r2SCAN+rVV10 run on NbTaCTe2 in P3m1, #156 finished: field gradient Vzz (Ta) = -3.24 ×10²¹ V/m², field gradient's asymmetry (Ta) = 0.00, quadrupole coupling size (Ta) = 249 MHz, highest NQR line (Ta) = 53.3 MHz, field gradient Vzz (Nb) = -1.18 ×10²¹ V/m², field gradient's asymmetry (Nb) = 0.00
DFT-r2SCAN run on AlBiSbO6 in P-31c, #163 finished: field gradient Vzz (Bi) = -7.35 ×10²¹ V/m², field gradient's asymmetry (Bi) = 0.00, quadrupole coupling size (Bi) = 75.0 MHz, highest NQR line (Bi) = 12.5 MHz, field gradient Vzz (Al) = 0.65 ×10²¹ V/m², field gradient's asymmetry (Al) = 0.00
DFT-r2SCAN run on Sr-Au compound Sr4Au in I4/m, #87 finished: field gradient Vzz (Sr) = 2.30 ×10²¹ V/m², field gradient's asymmetry (Sr) = 0.78, quadrupole coupling size (Sr) = 17.0 MHz, highest NQR line (Sr) = 2.68 MHz
r2SCAN+rVV10 run on ordered BaSe0.25S0.75 in Cmmm, #65 finished: field gradient Vzz (Se) = 0.35 ×10²¹ V/m², field gradient's asymmetry (Se) = 0.76
r2SCAN+U run on indium plutonium bromide InPu2Br6 in P-31m, #162 finished: field gradient Vzz (In) = -0.55 ×10²¹ V/m², field gradient's asymmetry (In) = 0.15, quadrupole coupling size (In) = 10.3 MHz, highest NQR line (In) = 1.72 MHz, field gradient Vzz (Br) = -8.79 ×10²¹ V/m², field gradient's asymmetry (Br) = 0.40
DFT-r2SCAN run on SrRhB2O6 in R-3, #148 finished: field gradient Vzz (B) = 2.72 ×10²¹ V/m², field gradient's asymmetry (B) = 0.00, quadrupole coupling size (B) = 2.67 MHz, highest NQR line (B) = 1.34 MHz, field gradient Vzz (O) = 8.54 ×10²¹ V/m², field gradient's asymmetry (O) = 0.75
r2SCAN+rVV10 run on rubidium copper protactinium telluride RbCuPaTe4 in P2_1/m, #11 finished: field gradient Vzz (Rb) = 1.91 ×10²¹ V/m², field gradient's asymmetry (Rb) = 0.68, quadrupole coupling size (Rb) = 6.17 MHz, highest NQR line (Rb) = 3.32 MHz, field gradient Vzz (Cu) = -3.35 ×10²¹ V/m², field gradient's asymmetry (Cu) = 0.43
DFT-r2SCAN run on calcium bismuth oxide CaBi3O7 in Pnma, #62 finished: field gradient Vzz (Ca) = 2.19 ×10²¹ V/m², field gradient's asymmetry (Ca) = 0.56, quadrupole coupling size (Ca) = 2.16 MHz, highest NQR line (Ca) = 0.448 MHz
DFT-r2SCAN run on InBi2S4F in C2/m, #12 finished: field gradient Vzz (Bi) = -27.8 ×10²¹ V/m², field gradient's asymmetry (Bi) = 0.50, quadrupole coupling size (Bi) = 284 MHz, highest NQR line (Bi) = 46.4 MHz, field gradient Vzz (In) = -10.8 ×10²¹ V/m², field gradient's asymmetry (In) = 0.08
DFT-r2SCAN run on Ba-Rh-Pd compound Ba8Rh2Pd in C2/m, #12 finished: field gradient Vzz (Rh) = 4.32 ×10²¹ V/m², field gradient's asymmetry (Rh) = 0.39, field gradient Vzz (Pd) = 2.57 ×10²¹ V/m², field gradient's asymmetry (Pd) = 0.98, quadrupole coupling size (Pd) = 41.0 MHz, highest NQR line (Pd) = 10.9 MHz
r2SCAN+rVV10 run on NiNTe in P21/c finished: field gradient Vzz (Ni) = -1.03 ×10²¹ V/m², field gradient's asymmetry (Ni) = 0.32, quadrupole coupling size (Ni) = 4.05 MHz, highest NQR line (Ni) = 2.06 MHz, field gradient Vzz (N) = -11.2 ×10²¹ V/m², field gradient's asymmetry (N) = 0.00
r2SCAN+rVV10 run on Sr2IrGa in R3m finished: field gradient Vzz (Ga) = 11.7 ×10²¹ V/m², field gradient's asymmetry (Ga) = 0.00, quadrupole coupling size (Ga) = 48.2 MHz, highest NQR line (Ga) = 24.1 MHz